Crystal  Symmetry  Case  Functional  γ_surf [J/m^2]
Pt5Si2  C2/c  (100) slab  r2SCAN meta-GGA  1.57